According to r2SCAN meta-GGA, orthorhombic NbCo intermetallic (space group Cmcm, #63) has an imaginary dielectric function ε2 (interband only) at 3 eV of 26 and an imaginary dielectric function ε2 (interband only) at 5 eV of 11.
According to r2SCAN meta-GGA, orthorhombic vanadium rhodium germanide V12RhGe3 (space group Pmmm, #47) has an imaginary dielectric function ε2 (interband only) at 0.5 eV of 120, an imaginary dielectric function ε2 (interband only) at 0.75 eV of 65, an imaginary dielectric function ε2 (interband only) at 1 eV of 56, an imaginary dielectric function ε2 (interband only) at 1.25 eV of 50, an imaginary dielectric function ε2 (interband only) at 1.5 eV of 47 and an imaginary dielectric function ε2 (interband only) at 2 eV of 32.
According to r2SCAN meta-GGA, orthorhombic Lu3Pd2Ga9 intermetallic (space group Immm, #71) has an imaginary dielectric function ε2 (interband only) at 0.5 eV of 63, an imaginary dielectric function ε2 (interband only) at 0.75 eV of 44, an imaginary dielectric function ε2 (interband only) at 1 eV of 34, an imaginary dielectric function ε2 (interband only) at 1.25 eV of 34, an imaginary dielectric function ε2 (interband only) at 1.5 eV of 35 and an imaginary dielectric function ε2 (interband only) at 2 eV of 35.
At the r2SCAN meta-GGA level, Ca3Rh2Zn9 (space group Immm) shows an imaginary dielectric function ε2 (interband only) at 3 eV of 8.2 and an imaginary dielectric function ε2 (interband only) at 5 eV of 4.4.